Calculated properties

Compound & Space group & Case & Method & Result \\
\hline
MgCaBa$_{3}$Si$_{2}$N$_{6}$ & Cc & gap: HSE06, wavelength: 589, thickness: 500 & r2SCAN & theoretical Kane energy parameter of the lowest vertical band-to-band transition 0.00 eV \\
BiRhSb & P2$_{1}$/c & - & r2SCAN+rVV10 & magnetization M 0.00 μ_B/atom \\